Calculated properties

Calculations on cyclo[CCCH₂CH₂CHCHCH₂CH₂]* → cyclo[CCCH₂CH₂CHCHCH₂CH]* + H* on Ru(0001) with RPBE//rev-vdW-DF2 yield an activation barrier from the adsorbed reactant of 0.49 eV.

With optB88-vdW//rev-vdW-DF2, we obtain for the IrCl(CO)₂* fragmentation step giving IrCl(CO)* + CO* on an Ir(111) slab (remark: the same calculation in rev-vdW-DF2 missed its lab check) an activation barrier from the adsorbed reactant of 0.41 eV.

With r2SCAN+rVV10//rev-vdW-DF2, we obtain for bond scission in adsorbed Si₃H₈ yielding SiH₃SiH₂SiH₂* + H* on the Si/Ti-terminated (131) plane of the C54 polymorph of TiSi₂ (Miller indices for a < b < c) (remark: the same calculation in rev-vdW-DF2 missed its lab check; it probably has a faster way to split) an activation barrier from the adsorbed reactant of 0.28 eV and an energy of the transition state relative to the gas-phase reactant of -2.16 eV.

With rev-vdW-DF2, we obtain for the reaction TiH(NH2)F* → TiH(NH2)* + F* on N/Ti-terminated TiN(100) (remark: this method missed its lab check) an activation barrier from the adsorbed reactant of 1.56 eV.

With rev-vdW-DF2, we obtain for CH₂C* dissociation to CHC* + H* on CO/Rh(111) with 6.0 CO species/nm² (in-plane cell area 1.01 nm²) (remark: this method missed its lab check on clean surfaces' barriers) an activation barrier from the adsorbed reactant of 1.35 eV, a reverse activation barrier from the separately adsorbed products of 0.76 eV and an energy of the transition state less that on the clean surface, both relative to the gas of 0.14 eV.

With optB88-vdW//rev-vdW-DF2, we obtain for the reaction MoF* → Mo* + F* on Mo(110) (remark: the same calculation in rev-vdW-DF2 missed its lab check) an activation barrier from the adsorbed reactant of 0.55 eV.

Calculations on the reaction Al(CH2CHCH2)Cl* → AlCl* + CH2CHCH2* on Al/Ni-terminated NiAl(110) with optB88-vdW//rev-vdW-DF2 (remark: the same calculation in rev-vdW-DF2 missed its lab check; the saddle has no imaginary mode on a rigid slab) yield an activation barrier from the adsorbed reactant of 0.51 eV.